crystal	theory	remark	thermochemical threshold energy at 0 K [eV]
gas-phase DI process e⁻ + Nb(NH<sub>2</sub>)<sub>3</sub> → 2e⁻ + Nb(NH<sub>2</sub>)<sub>2</sub>⁺ + NH<sub>2</sub>	ωB97M-V//ωB97X-D3(BJ)	not checked against measurements	10.24
dissociative electron ionisation of an isolated InHCl molecule giving neutral InH, Cl⁺ and 2 outgoing electrons	PBE0-D3(BJ)//ωB97X-D3(BJ)	not checked against measurements	15.75
the gas-phase dissociative ionization e⁻ + YCl2(SH) → YCl2⁺ + SH + 2 e⁻	B2GP-PLYP-D3(BJ)//ωB97X-D3(BJ)	not checked against measurements	10.60
the gas-phase dissociative ionization e⁻ + Mo(allyl)(CO)2 → Mo(allyl)(CO) + CO⁺ + 2 e⁻	ωB97M-V//ωB97X-D3(BJ)	not checked against measurements; a ground state's spin is unsure	15.86
gas-phase dissociative electron attachment e⁻ + TiMeCl3 → TiMeCl2 + Cl⁻	PBE0-D3(BJ)//ωB97X-D3(BJ)	not checked against measurements	0.64
electron-impact fragmentation of CFI gas into the cation CI⁺ and the atomic anion F⁻	B2GP-PLYP-D3(BJ)//ωB97X-D3(BJ)	not checked against measurements	9.95
the gas-phase dissociative electron attachment e⁻ + Co(CO)2(NO) → Co(CO)2⁻ + NO	CCSD(T)//ωB97X-D3(BJ)	not checked against measurements; some of this molecule's thresholds have a large triples correction; a ground state's spin is unsure	1.12
the gas-phase dissociative electron attachment e⁻ + Si(NCO)2 → Si(NCO)⁻ + NCO	B2GP-PLYP-D3(BJ)//ωB97X-D3(BJ)	not checked against measurements	3.61